Calculated properties

Si, hydrogen–gold defect pair (H_i–Au_Si), charge state -2, C_3v symmetry | HSE06 at r2SCAN's lattice | H–Au bond length at the defect (64-site supercell, single k-point): 1.616 Å